Computed values

formula	symmetry	case	method	remark	result	measured
TiCo2Be	Fm-3m	-	DFT (PBE)	-	electronic DOS in a window of about ±0.4 eV centered on the Fermi energy 0.310 states/eV per atom	-
β-Si3N4	P63/m	neutral N vacancy (site 2 of 2), 28-atom cell	HSE06 hybrid DFT	doubtful	calculated largest eigenvalue gap in the neighborhood of the Fermi level 1.998 eV; total magnetization of the cell 0.000 μ_B; maximum atom-resolved spin moment 0.000 μ_B	undoped Si3N4 (amorphous): band gap 5.0 eV (approximate value)
Sr2ZrSnO6	I4/m, no. 87	-	rigid-ion Morse (force field)	-	volume 14 Å^3/atom	-
VSeTe	P-3m1	sheet, 3 layers	PBE+D3(BJ)	-	cleavage energy 0.6 J m-2	-
In2Ga2SeS3	-	2D sheet	DFT (PBEsol)	doubtful	electron affinity 4.4 eV	-
Ag3Cu3N2	P-4m2, no. 115	-	DFT (PBE)	-	calculated largest eigenvalue gap in the neighborhood of the Fermi level 0.506 eV; calculated energy of the lowest unoccupied state relative to the highest occupied state 0.506 eV	-
Al3PAs2	Cm, no. 8	neutral interstitial phosphorus, 36-atom cell, chemical potentials of the pure elements	r2SCAN meta-GGA	doubtful: it includes the strain energy of another functional's geometry	defect formation energy 3.1 eV	-
(100) D023 ZrAl3 surface	I4/mmm, no. 139	8.0-Å-thick slab	DFT (PBEsol)	-	workfunction 4.3 eV	ZrAl3 (phase not stated): work function 3.31 eV (1400 K, approximate)
Cd2Zn8TeS5Se4	Pm, no. 6	-	DFT (PBE)	-	hole conductivity effective mass (directional harmonic mean) 0.343 m₀	-
BaSrBi	Imm2	(010) surface, 5.3 Å film	DFT (PBEsol)	doubtful: it includes the strain energy of another functional's geometry	E_surf 0.4 J m-2	-
(11-20) B2NP surface	R3m, no. 160	7.2-Å-thick slab	DFT (PBE)	-	valence band maximum below the vacuum level 4.8 eV	-
Au2In3Sn	R3m, no. 160	bismuth atom occupying a tin lattice site, on 1 of 4 sublattice sites	r2SCAN meta-GGA	-	a-axis length 4.689 Å; c 23.04 Å; ⟨d⟩ from the doped site to its 4 NNs 2.943 Å; ΔV_atom/V_atom 1.061 %	-
(11-20) Ga2AlAsSb2 surface	P3m1, no. 156	6.5-Å-thick slab	PET-OMat-S (machine-learned potential)	-	E_surf 0.5 J m-2	-
Ga8Se7S	P3m1, no. 156	neutral selenium-site vacancy (site 7 of 7), 48-atom cell, chemical potentials of the pure elements	PBE+D3(BJ)	-	defect formation energy 2.8 eV	-
GeSi4C4Sn	Cm	N substituting for C (site 1 of 4), 1 in 12	DFT (PBE)	-	a-axis length 5.713 Å; lattice constant b 3.297 Å; c 14.27 Å; ⟨d⟩ from the doped site to its 4 NNs 1.985 Å; ΔV_atom/V_atom -0.270 %	-
Hf2TiC3	P-3m1, no. 164	neutral interstitial carbon, 24-atom cell, chemical potentials of the pure elements	MS2	doubtful: it includes the strain energy of another functional's geometry	defect formation energy 3.3 eV	-
ScInN2	P4/mmm	-	r2SCAN meta-GGA	doubtful: it includes the strain energy of another functional's geometry	formation enthalpy -1.0 eV per atom	-
(100) Zn5S4Te surface	I-4m2, no. 119	5.9-Å-thick slab	DFT-LDA	doubtful: it includes the strain energy of another functional's geometry	E_surf 0.6 J m-2	-
CoNiAs2	P-3m1, no. 164	-	optB86b-vdW	-	electronic DOS in a window of about ±0.2 eV centered on the Fermi energy 0.690 states/eV per atom; Fermi velocity averaged over the Fermi surface 4.382 10⁵ m/s	-
TiSn2S6	C2/m, no. 12	-	PET-MAD-S 1.6+D3(BJ) (machine-learned potential)	without LO-TO splitting	highest Γ-point phonon frequency 366 cm^-1	-
(11-20) WMoN2 surface	P3m1, no. 156	5.6-Å-thick slab	DFT (PBE)	doubtful: it includes the strain energy of another functional's geometry	E_surf 2.4 J m-2	-
MgCdO2	P-4m2	Cu substituting for Mg, 1 in 8	RPBE	-	calculated largest eigenvalue gap in the neighborhood of the Fermi level 0.446 eV; calculated energy of the lowest unoccupied state relative to the highest occupied state 0.446 eV	-
LaYO3	P3m1, no. 156	neutral oxygen-site vacancy (12-fold site), 30-atom cell, chemical potentials of the pure elements	DFT (PBEsol)	doubtful: it includes the strain energy of another functional's geometry	defect formation energy 6.2 eV	-
(11-20) RhF3 surface	R-3c, no. 167	7.3-Å-thick slab	PET-MAD-S 1.6 (machine-learned potential)	-	E_surf 1.4 J m-2	-